DFT results

hexagonal NbNiAs in P-62m
functional: LDA
D(E) averaged from about 0.2 eV below to about 0.2 eV above EF: 0.622 states/eV per atom
shear modulus (VRH average): 78.55 GPa
Young's modulus E in the Hill approximation: 210.4 GPa
C11: 321.5 GPa
C12: 138.6 GPa
C13: 193.8 GPa

monoclinic Pt8SbP2 in C2/m
functional: LDA
remark: doubtful: it includes the strain energy of another functional's geometry
E_form: -0.26 eV/atom

tetragonal FePd4In5 in P4/mmm
functional: PBEsol+SOC
D(E) averaged from about 0.2 eV below to about 0.2 eV above EF: 0.569 states/eV per atom
highest spin moment of any atom: 1.961 μ_B
maximum absolute local orbital moment: 0.096 μ_B

monoclinic C8H18N2Te4 in C2/m, ε_biax = +1.5% in the (100) plane
functional: r2SCAN+D3(BJ)
longest H bond length in the first coordination shell: 1.096 Å